Calculated properties

## aragonite CaCO3 (space group Pnma)
DFT-r2SCAN results
bulk modulus: 77 GPa
expt.: bulk modulus 64.8 GPa (aragonite, powder, K0' = 4, high-pressure X-ray diffraction)

## PtBiSb (1 1 0) surface (space group P2_13)
DFT-r2SCAN results
work function: 4.42 eV

## Sc7Ni2S2 (space group Imm2)
DFT-r2SCAN results
density: 4.01 g/cm³
energy above competing phases: 1 meV/atom
cohesive energy: 4.90 eV/atom
states at Fermi level: 0.72 per eV per atom

## Zn2SnGeP4 (space group I-4)
derived from AMSET without the carriers' screening of phonons (r2SCAN's bands fitted to HSE06's, with spin-orbit coupling), and from the phonons' Boltzmann equation (r2SCAN) results
peak figure of merit with holes at 600 K for the lattice scaled from 300 K: 0.192